DFT results

DFT (PBE) run on InAlAsBi (Pmm2) finished: heat of formation = -0.10 eV per atom
HSE03 run on tetragonal Pb2SnTiO6 (I4mm, no. 107) finished: computed E_gap = 3.38 eV
r2SCAN+rVV10 run on TaN (P63/mmc), -1.5% biaxial strain in the (0001) plane finished: average DOS within approximately ±0.2 eV of the Fermi level = 0.208 states/eV per atom, average v_F = 5.479 10⁵ m/s, strain energy E_s = 12.64 meV/atom, mean biaxial stress (tension positive) = -12.75 GPa
DFT-LDA run on orthorhombic barium plumbate (BaPbO3) (Imma, no. 74), ε_[100] = -0.5%, uniaxial finished: computed E_gap = 0.33 eV
DFT (PBE) run on rhombohedral CePbAl2O6 (R32, no. 155), -3.6% biaxial strain parallel to (0001), zero out-of-plane strain (remark: doubtful: the gap is so narrow that the bands may be inverted) finished: hole conductivity effective mass (directional harmonic mean) = 1.536 m₀
r2SCAN meta-GGA run on monoclinic GeSi2O6 (C2, no. 5), ε_[001] = +2%, uniaxial finished: atomic volume = 13.1 Å³ per atom
DFT (PBE) run on W4BO (I-4m2) finished: heat of formation = -0.11 eV per atom
DFT (PBE) run on monoclinic TaNb3Se8 (P2/m, no. 10) finished: average DOS within approximately ±0.4 eV of the Fermi level = 0.640 states/eV per atom
DFT (PBEsol) run on SnSi3Ge4 (P-43m), +1% biaxial strain in the (001) plane finished: crystal density = 4.432 g/cm^3, average nearest-neighbor distance ⟨d_NN⟩ = 2.450 Å, shortest Ge nearest-neighbour distance = 2.431 Å, longest Ge–X distance (X = first-shell neighbor) = 2.581 Å, strain perpendicular to the (001) plane = -0.828 %
r2SCAN+D3(BJ) run on tetragonal Ca2H2ClBr (P4mm, no. 99) finished: heat of formation = -1.73 eV per atom
DFT (PBE) run on alpha-cadmium(II) sulfate, +3% biaxial strain parallel to (100), zero out-of-plane strain finished: average nearest-neighbor distance ⟨d_NN⟩ = 1.629 Å, shortest S nearest-neighbour distance = 1.476 Å, longest S–X distance (X = first-shell neighbor) = 1.519 Å
PET-MAD-S 1.6 (machine-learned potential) run on orthorhombic Hf2Ni3Si4 (Cmce, no. 64), (001)-plane biaxial strain: +2% finished: strain energy E_s = 10.15 meV/atom, mean biaxial stress (tension positive) = 5.931 GPa
DFT (PBEsol) run on trigonal Cu2ScGaO4 (P-3m1, no. 164) (remark: without LO-TO splitting) finished: highest optical phonon frequency at Γ = 744 cm-1
DFT-LDA run on willemite-II silicon nitride, sheared by +1.12% between the [001] and [110] axes finished: computed E_gap = 3.82 eV [lab value: unstrained Si3N4 (amorphous): band gap 5.0 eV (approximate value)]
r2SCAN meta-GGA run on Ni (Fm-3m), started as Fmmm finished: magnetic moment = 0.70 Bohr magnetons per atom [lab value: saturation moment per atom 0.62 μB (ground state)]
DFT (PBE) run on monoclinic Nb4VC2N3 (Cm, no. 8) finished: average DOS within approximately ±0.2 eV of the Fermi level = 0.463 states/eV per atom